Computed values

KGd(SO4)2·H2O (space group P21/c) / r2SCAN meta-GGA / saturation magnetic polarisation J_s 0.43 T
HfPtZn2 (space group Cmcm) / r2SCAN meta-GGA / size of the Zn NMR quadrupolar coupling C_Q 9.12 MHz / Zn NQR frequency ν_NQR (highest line) 2.52 MHz
SnGe5Te7 (space group Cmc21) / r²SCAN+rVV10 / electronic DOS at the Fermi energy 0.53 per eV per atom
GdSbO2Br2 (space group P4mm) / r²SCAN+rVV10 shifted to the HSE06 gap / calculated absorption onset relative to the band gap 0.84 eV / E_onset (direct absorption, α = 10/μm) 3.78 eV / direct-transition absorption coefficient α(589 nm) 0.00 per μm / ideal solar conversion efficiency of a 0.5 micron thick PV cell without phonon-assisted absorption 1.6 %